Crystal; Space group; System; Theory; Remark; Result
MnCoGe (manganese cobalt germanide); P-62m; -; GGA-PBEsol; -; "N(E) within ~0.2 eV of EF 0.596 states/eV per atom; spin polarization P close to the Fermi level -22.95 %; shear modulus (VRH average) 62.87 GPa; isotropic Young's modulus in the Voigt–Reuss–Hill (VRH) scheme 168.1 GPa; elastic stiffness coefficient c11 241.0 GPa; elastic stiffness coefficient c12 107.3 GPa"
intermetallic MgMnAu2; Fm-3m; -; GGA-PBEsol; -; mean atomic volume 16.3 A^3/atom
intermetallic NpGa6; P4/mmm; -; r²SCAN; -; calculated electronic band gap 0.00 eV
SrB6 (strontium boride); Pm-3m; -2.25% strain applied along the [110] axis; r²SCAN; -; frequency of the lowest Γ-point optical mode (negative values denote imaginary frequencies) 157.9 cm⁻¹
CdHg3S4 (cadmium mercury sulfide); P-43m; -; BLYP; -; "longitudinal sound velocity vl (polycrystalline) 3.206 km/s; isotropic aggregate VS 1.597 km/s; θD from elastic constants 174.4 K"
Ir4Hg3Si; I4/mmm; -; r2SCAN+SOC; -; N(E) within ~0.2 eV of EF 0.603 states/eV per atom
IrSnTe4; C2/m; P2/m order with 0% unlike pairs; HISS; doubtful: it includes the strain energy of another functional's geometry; energy relative to the C2/m ordering 47.81 meV per atom
Tl2Al3P3S3; Pmm2; -; N12; -; mean atomic volume 23.3 A^3/atom
intermetallic Hf6Zn7; R-3m; -; GGA-PBEsol; -; mean atomic volume 16.8 A^3/atom
intermetallic Zr3Rh2PdAl3; P-62m; -; LDA; -; N(E) within ~0.2 eV of EF 0.502 states/eV per atom
Cd2GaBiO6 (cadmium gallium bismuth oxide); R3; -; GGA-PBEsol; -; formation enthalpy -1.24 eV/atom
BaPbSe3 (barium lead selenide); I4/mcm; -; r²SCAN; -; formation enthalpy -1.12 eV/atom